Simulation summary

tetragonal Cd<sub>2</sub>SeTe (space group P-4m2, #115) | HSE06@PBE | theoretical band gap: 1.08 eV
hexagonal Na<sub>2</sub>Be<sub>3</sub>S<sub>4</sub> (sodium beryllium sulfide) (space group P-6m2, #187) | PBE+D3 (remark: doubtful) | hole mass (harmonic mean over directions): 0.741 m_e
K2NiF4-type RuSr<sub>2</sub>O<sub>4</sub> | DFT-PBE | density of states within about 0.2 eV of the Fermi level: 0.486 states/eV per atom | spin polarisation near the Fermi level: 10.84 % | largest spin moment on one atom: 0.255 μB
tetragonal SrFeO<sub>2</sub> (strontium iron oxide) (space group P4/mmm, #123), (001) in-plane biaxial strain of +0.8% | DFT-PBEsol | theoretical band gap: 0.00 eV